First-principles data

pristine TiN(100), W atom (bonded to O and 4 Cl, and to N of the surface) of intact adsorbed WOCl4, coverage 0.86 × 10¹⁴ cm⁻² by PBEsol ΔSCF on r²SCAN+rVV10 geometries (remark: its lab check passed, but had no case like this; its calibration, in a metal, may not carry over; less sure for a transition metal in a compound) => core-level W 4f7/2 binding energy (from the Fermi level, calibrated to one measured line) 32.89 eV
bare Ru(0001) surface, W atom (in C5O5W; bonded to 5 C, and to 3 Ru of the surface) of the adsorbed product of the step W(CO)6 → W(CO)5* + CO*, coverage 0.99 × 10¹⁴ cm⁻² by PBEsol ΔSCF on r²SCAN+rVV10 geometries (remark: its lab check passed, but had no case like this; its calibration, in a metal, may not carry over; the product may have lower forms; less sure for a transition metal in a compound) => core-level W 4f7/2 binding energy (from the Fermi level, calibrated to one measured line) 31.12 eV
W(110), with half a layer of O in threefold hollows (2×1), surface W atom (bonded to O and 10 W, and to Cl and Mo of the adsorbate; 1.0 Å below the adsorbate-free surface's top heavy atom) beside reacted MoO2Cl2 (split into ClMoO2 (on W) and Cl (on W)), coverage 0.88 per nm² by RPBE ΔSCF on r²SCAN+rVV10 geometries (remark: its lab check passed, but had no case like this; other products may be lower) => core-level W 4f7/2 binding energy (from the Fermi level, calibrated to one measured line) 31.61 eV, core-level W 4f7/2 binding-energy shift (relative to the substrate's own line) 0.22 eV